Task: estimate the r2SCAN meta-GGA result for the (100) surface of Ca2Pt2In (space group C2/c) (14.5 Å film).
Answer: work function 3.27 eV